| formula | space group | system | method | result |
|---|---|---|---|---|
| rhombohedral ordered LiTa0.25Nb0.75O3 | R3, rhombohedral | H interstitial, in the growth limit that most favours this defect | r²SCAN with HSE06 band edges | formation energy with Fermi level at valence band top (charge +1) -2.62 eV; formation energy with Fermi level at valence band top (charge -1) 6.25 eV |
| Ge3O4 | P42/mbc | (110) surface, ending in Ge over O, from the bulk band edges | r2SCAN | ionization potential 4.90 eV |
| 2H-MoS2 | - | substitutional W on the Mo site complexed with substitutional P on the S site | HSE06 | binding energy (positive if they attract) (Fermi level at the valence band's top) -0.04 eV; binding energy (positive if they attract) (Fermi level at mid-gap) -0.04 eV; binding energy (positive if they attract) (Fermi level at the conduction band's bottom) -0.04 eV; binding energy (positive if they attract) (between neutral defects) -0.04 eV |
| hexagonal Al3BC3 | P63cm, hexagonal | C antisite on the Al site, 4b site (1/3, 2/3, 0.03) | r²SCAN with HSE06 band edges | emission width at 300 K (hole capture at charge 0) 0.41 eV |